## cyclo[C(CH₂)CHCHCHCH] ring adsorbed on Si-terminated PtSi(011) (b < a < c setting)
RPBE//rev-vdW-DF2 results
remark: the same calculation in rev-vdW-DF2 missed its lab check
adsorption energy E_ads (negative = bound): -1.64 eV
energy of formation from CH₄(g) and H₂(g): 6.79 eV

## gas-phase dissociative electron attachment e⁻ + MoCpCl → MoCp + Cl⁻
B2GP-PLYP-D3(BJ)//ωB97X-D3(BJ) results
remark: not checked against measurements
minimum energy thermochemically required for the reaction at 0 K: 1.98 eV

## freestanding (011)-oriented ZrO₂ thin film 8 cation layers thick, cut from the ferroelectric orthorhombic Pca2_1 phase, c as the polar axis, uptake of 3 HCl per surface in a 38 Å² cell
r2SCAN+rVV10 results
remark: not checked against measurements
E(parent bulk) − E(monoclinic P21/c bulk): 34.8 meV per cation

## the gas-phase dissociative electron attachment e⁻ + TaFCl → TaCl + F⁻
ωB97M-V//ωB97X-D3(BJ) results
remark: not checked against measurements; includes a large, rough spin-orbit shift; a ground state's spin is unsure
minimum energy thermochemically required for the reaction at 0 K: 3.11 eV